{"formula": "AgBO4Si", "sg": "No. 82", "case": "300 K", "xc": "r²SCAN", "frequency below which heat is carried (50%) [cm-1]": 84, "frequency below which heat is carried (90%) [cm-1]": 349}
{"formula": "chromium mononitride (CrN)", "sg": "No. 194", "case": "600 K", "xc": "r²SCAN", "frequency below which heat is carried (50%) [cm-1]": 144, "frequency below which heat is carried (90%) [cm-1]": 287}
{"formula": "Mg3NiO4", "sg": "Cmmm", "case": "at 300 K", "xc": "r²SCAN+U", "frequency below which heat is carried (50%) [cm-1]": 98, "frequency below which heat is carried (90%) [cm-1]": 346}
{"formula": "LaO6PtSb", "sg": "No. 149", "case": "300 K", "xc": "r²SCAN", "frequency below which heat is carried (50%) [cm-1]": 66, "frequency below which heat is carried (90%) [cm-1]": 164}
{"formula": "hexagonal Al4C4Si", "case": "600 K", "xc": "r²SCAN", "frequency below which heat is carried (50%) [cm-1]": 172, "frequency below which heat is carried (90%) [cm-1]": 391}
{"formula": "quartz-type BAsO4", "sg": "P3121", "case": "at 300 K", "xc": "r²SCAN", "frequency below which heat is carried (50%) [cm-1]": 75, "frequency below which heat is carried (90%) [cm-1]": 173}
{"formula": "Hf2MgO5", "sg": "No. 63", "case": "600 K", "xc": "r²SCAN", "frequency below which heat is carried (50%) [cm-1]": 50, "frequency below which heat is carried (90%) [cm-1]": 172}
{"formula": "NbO5Ta", "sg": "No. 9", "case": "600 K", "xc": "r²SCAN", "frequency below which heat is carried (50%) [cm-1]": 67, "frequency below which heat is carried (90%) [cm-1]": 305}
{"formula": "AlNiO4Zn", "sg": "No. 15", "case": "600 K", "xc": "r²SCAN+U", "frequency below which heat is carried (50%) [cm-1]": 89, "frequency below which heat is carried (90%) [cm-1]": 254}
{"formula": "digallium pentatelluride (Ga2Te5)", "sg": "No. 87", "case": "300 K", "xc": "r²SCAN+rVV10", "frequency below which heat is carried (50%) [cm-1]": 31, "frequency below which heat is carried (90%) [cm-1]": 76}
{"formula": "CsLuSe2", "sg": "No. 166", "case": "600 K", "xc": "r²SCAN+rVV10", "frequency below which heat is carried (50%) [cm-1]": 44, "frequency below which heat is carried (90%) [cm-1]": 96}
{"formula": "LaAcO2Te", "sg": "I4mm", "case": "at 600 K", "xc": "r²SCAN", "frequency below which heat is carried (50%) [cm-1]": 58, "frequency below which heat is carried (90%) [cm-1]": 324}
{"formula": "Cu", "sg": "Fm-3m", "case": "at 600 K", "xc": "r²SCAN", "frequency below which heat is carried (50%) [cm-1]": 137, "frequency below which heat is carried (90%) [cm-1]": 195}
{"formula": "stannous oxide (SnO)", "sg": "No. 31", "case": "300 K", "xc": "r²SCAN+rVV10", "frequency below which heat is carried (50%) [cm-1]": 36, "frequency below which heat is carried (90%) [cm-1]": 91}
{"formula": "MnO6Sn2Zn", "sg": "No. 146", "case": "300 K", "xc": "r²SCAN+U", "frequency below which heat is carried (50%) [cm-1]": 59, "frequency below which heat is carried (90%) [cm-1]": 155}
{"formula": "AsGaSZn", "sg": "No. 160", "case": "300 K", "xc": "r²SCAN", "frequency below which heat is carried (50%) [cm-1]": 51, "frequency below which heat is carried (90%) [cm-1]": 104}